Simulation summary

We ran DFT (LDA) on the (010) surface of SrHN [Cmcm] (12.6 Å film) and found that its ionization energy is 2.55 eV.
When a nanosheet of rhombohedral Sc2CF2 [R-3m] (2 layers) is calculated with HSE06+D3, the ionization energy is 5.39 eV.